Computed values

Q: What does HSE give for a phosphorus–beryllium defect pair (P_{Si}–Be_{Si}) in 4H-SiC (4H polytype, charge 0, spin 1/2, on the hexagonal site of Si and the quasi-cubic site of Si, about C1 symmetry, nucleus: C with 4 Si at 1.89 to 1.90 Å, 2.96 Å from the atom with the most spin)?
A: The isotropic ¹³C hyperfine coupling constant is 12.3 MHz, the axial component b of the carbon-13 hyperfine tensor (A∥ = a + 2b) is 6.88 MHz, the Voronoi spin population of the atom is 0.060 electrons, the PAW-sphere s spin population of the atom is 0.003 electrons and the p-projected spin magnetization within the atom's PAW sphere is 0.037 electrons.